clean Ir(111) surface, Ta atom (bonded to 4 N, and to Ir of the surface) of intact adsorbed Ta(NtBu)(NEt2)3, areal coverage of 0.63 per square nanometer by r2SCAN+rVV10 -> shortest Ta-N bond distance 1.92 Å, d_max(Ta–N) 2.31 Å, Ta(adsorbate)-Ir(surface) bond distance 2.54 Å, height h above the top non-H atom of the adsorbate-free slab 2.4 Å
amorphous ternary oxide containing gallium and zinc in a mole ratio of 1 to 2, O atom (neighbours Ga at 1.87 Å (which has 4 O), Zn at 1.90 Å (4 O), Zn at 2.03 Å (4 O); 3.64 Å from the defect) at an O vacancy (charge 0; the missing O was bonded to 1 Ga and 2 Zn; nearest metals Zn at 1.3 Å, Ga at 1.6 Å, Zn at 2.2 Å, Zn at 3.4 Å and Ga at 3.4 Å), broadened by 1 eV, energy scale aligned to the experimental peak of ZnO by LAK with a full core hole on r2SCAN geometries (remark: such values missed their lab check; a learned potential made the glass) -> onset energy of the oxygen K-edge NEXAFS spectrum at the 0.25 Mb level 531.81 eV, centre of gravity of the oxygen K-edge X-ray absorption spectrum over 528–548 eV 538.39 eV, O K-edge XANES peak energy (peak 1 of 3) 534.1 eV, energy of the 2nd of 3 peaks in the O K-edge XANES 536.8 eV, O K-edge absorption peak energy (3rd of 3 peaks) 541.1 eV
α-cristobalite SiO2(101) at a hydroxyl coverage of 4.9 nm⁻² (one OH per silanol Si), reaction Ge-O-H* + TiCl4 → Ge-O-TiCl3* + HCl (next cycle's ligand exchange; following O-H* + GeCl4 → O-GeCl3* + HCl and then O-GeCl3* + H2O → O-GeCl2(OH)* + HCl and then O-GeCl2(OH)* + H2O → O-GeCl(OH)2* + HCl and then O-GeCl(OH)2* + H2O → O-Ge(OH)3* + HCl; the grafted Ge is bonded to one O of the surface), simulation cell of area 1.63 nm² by rev-vdW-DF2//r2SCAN+rVV10 (remark: r2SCAN+rVV10 missed its lab check on barriers) -> transition-state energy above the adsorbed reactants 0.69 eV, energy of the activated complex with the isolated reactants taken as zero 0.03 eV, reverse barrier from the adsorbed products 0.72 eV, overall barrier height including desorption, max(E_j − E_i) over all states i and later states j 0.69 eV
InAl3P4 [P-43m], Mg on In's site, an ordered alloy, in the growth that favours it most, with chemical potentials relative to the elements of -1.25 eV for Mg and -0.57 eV for In by r2SCAN with HSE06 band edges + a hydrogenic model with r2SCAN's band mass (remark: not checked against measurements) -> defect formation energy at the valence band maximum (q = 0) 1.61 eV
ferroelectric Pca2_1 Hf0.5Zr0.5O2(001) film sandwiched between O-terminated IrO2(100) electrodes under short-circuit conditions, 8 cation planes thick, ordered alloy, rutile IrO2 strained to fit the film, abrupt single-domain model, polarization counted from cubic fluorite, with 1 O removed for each outermost cation at its top interface, polarized away from the top interface by r2SCAN+rVV10 (remark: not checked against measurements) -> bulk value of the average out-of-plane cation–anion polar shift 0.29 Å
β-Si3N4(0001) (NH2: 6.0 nm⁻², NH: 6.0 nm⁻²), band of the antisymmetric C-H stretch of CH2 bonded to C and N (mixed with the C-H stretch of CH3 bonded to N; one mode per cell) at the reacting site before the step N-Hf(NH2)(NEtMe)2* + NH3 → N-Hf(NH2)2(NEtMe)* + HNEtMe (earlier: Hf(NEtMe)4 binds at N-H and loses NEtMe as HNEtMe, then NH3 replaces the grafted group's NEtMe with NH2, releasing HNEtMe), simulation cell of 1.5 nm² by rev-vdW-DF2 -> mean bond distance of the stretching bonds 1.116 Å
hydrogen interstitial (H_i) in amorphous In-Zn oxide with In:Zn = 1:2, average of all samples by HSE06 (relaxed in HSE06) + transition-state theory with r2SCAN prefactors (remark: a learned potential made the glass; the activation energy is too high, to judge by measurements) -> log D (base 10, D in cm²/s) at 100 °C with E_F pinned at the CBM and trapping in the -1 charge state -17.0, log D (base 10, D in cm²/s) at 200 °C with E_F pinned at the CBM and trapping in the -1 charge state -13.7, log D (base 10, D in cm²/s) at 300 °C with E_F pinned at the CBM and trapping in the -1 charge state -11.5, log D (base 10, D in cm²/s) at 400 °C with E_F pinned at the CBM and trapping in the -1 charge state -9.9
sapphire (aluminum oxide), C_{Al}-Mg_{Al} complex, charge +3, C1 symmetry, local vibrational mode: the highest of 3, mainly a stretch of O-C by HSE06 at r2SCAN's lattice (remark: its lab check passed, but had no case like this; the ground state's spin is unsure) -> harmonic frequency 1495 cm^-1
reactant complex of the gas-phase oxidative addition Rh(MeCp) + HBr → RhH(MeCp)Br, spin triplet by r2SCAN-D4//ωB97X-D3(BJ) (remark: not checked against measurements) -> H(298 K) − ΣH(free reactants, 298 K) -77.1 kJ mol⁻¹
the reaction Al(C2H5)(EtCp)* → Al(C2H5)* + (EtCp)* on Al/Ru-terminated RuAl(110) by harmonic transition-state theory on optB88-vdW//rev-vdW-DF2 (remark: the same calculation in rev-vdW-DF2 missed its lab check on barriers; an adsorbate's ring lies on the surface, and has nearly left its metal) -> log10 of the forward rate constant in s⁻¹ at 200 °C 10.6, log10 of the forward rate constant in s⁻¹ at 300 °C 11.1, log10 of the forward rate constant in s⁻¹ at 400 °C 11.5
clean Ru(0001) surface, C atom (bonded to 3 H and C; one of 3 alike) of intact adsorbed dicobalt hexacarbonyl tert-butylacetylene, areal coverage of 0.63 per square nanometer by RPBE ΔSCF on r2SCAN+rVV10 geometries (remark: not checked against measurements; partly dissociated, with a bond stretched by over 18%; a charge-transfer final state, so the main line may lie higher) -> core-level C 1s binding-energy shift (relative to C bonded to 3 H and C in gaseous CCTBA, after adding the adsorbate-free surface's work function) -1.52 eV
bare Cu(100) surface, ordered monolayer of the thiol C6HF5S (R-SH → RS* + ½ H2, R = pentafluorophenyl), molecules packed at 3.16 per nm², 2 to a cell by rev-vdW-DF2 (remark: without the metal adatoms that real thiolates bind) -> number of adsorbate–surface bonds averaged over the molecules 4 per molecule, mean molecule–substrate sulfur–copper bond distance 2.34 Å
epi-Si0.5Ge0.5 on (001) Si with no strain relaxation, Ge atom (bonded to 2 Ge at 2.46 Å and 1 Si at 2.46 Å; 3.6 Å from the defect's centre; 4.7 Å into the Si0.5Ge0.5 from the interface) at a Si vacancy (charge -2; 2.1 Å into the Si0.5Ge0.5 from the interface) in a stack by HSE (remark: one small model of the interface) -> Ge IAO charge (ground state) -0.17 e
amorphous ternary oxide containing gallium and zinc in a mole ratio of 1 to 5, Zn atom (neighbours O at 1.94, 1.95 and 2.00 Å; nearest metal Zn at 2.51 Å; 2.19 Å from the defect) at an O vacancy holding one H (charge 0; as H on metal; the missing O was bonded to 5 Zn; nearest metals Zn at 2.0 Å, Zn at 2.2 Å, Zn at 2.2 Å, Zn at 2.4 Å and Zn at 2.5 Å) by HSE06 on r2SCAN geometries (remark: a learned potential made the glass; it may ionize in a larger cell; this form is never the stable one in HSE06) -> s-orbital spin population in the atom's PAW sphere 0.055 electrons, p-orbital spin population in the atom's PAW sphere 0.045 electrons, atomic d spin population ρ_d within the PAW radius 0.018 electrons
amorphous Ga2O3, O atom (bonded to 3 Ga at 1.83 to 2.09 Å), defect-free, quenched sample 8 by HSE06 on r2SCAN geometries (remark: such values missed their lab check; a learned potential made the glass) -> electric quadrupole coupling constant C_Q of the O-17 nucleus 6.10 MHz
amorphous In-Ga-Zn-O (In:Ga:Zn = 1:2:1), O atom (neighbours Ga at 1.85 Å (which has 4 O), Ga at 2.08 Å (5 O), In at 2.12 Å (5 O); 2.16 Å from the defect) at an O vacancy (charge +2; the missing O was bonded to 1 In and 3 Ga; nearest metals In at 2.0 Å, Ga at 2.3 Å, Ga at 2.3 Å, Ga at 2.6 Å and Ga at 3.4 Å) by r2SCAN ΔSCF (remark: not checked against measurements; a learned potential made the glass; includes a lasting rearrangement of the glass; without the cell's charged background, about 0.2 eV higher per unit of positive charge) -> O 1s core-level binding energy shift relative to the O average in the defect-free film 0.45 eV